With r²SCAN+U, we obtain for NaCu3O2 (space group Ibam) a shear modulus of elasticity of 20 GPa and an E of 56 GPa.

Calculations on triclinic Hg₁₅Cd₁₆RuO₁₆Se₁₆ (space group P1, No. 1) with r²SCAN yield a shear modulus of elasticity of 13 GPa and an E of 36 GPa.

Calculations on monoclinic Ta₂NbTe₆ (space group Cm, No. 8) with r²SCAN+D4 yield a shear modulus of elasticity of 24 GPa and an E of 59 GPa.

Calculations on tetragonal TiTaC₂ (space group P4/mmm, No. 123) with r²SCAN yield a shear modulus of elasticity of 229 GPa and an E of 550 GPa.

Calculations on tetragonal LiCu₃ (space group I4/mmm, No. 139) with GGA-PBEsol yield a shear modulus of elasticity of 45 GPa and an E of 118 GPa.

Calculations on AgSn2As3 (space group Cc) with r²SCAN yield a shear modulus of elasticity of 23 GPa and an E of 61 GPa.

Calculations on orthorhombic SnSiO₄ (space group Cmcm, No. 63) with r²SCAN yield a shear modulus of elasticity of 73 GPa and an E of 181 GPa.

With r²SCAN+rVV10, we obtain for orthorhombic Sc₄GaS₂ (space group Cmcm, No. 63) a shear modulus of elasticity of 50 GPa and an E of 127 GPa.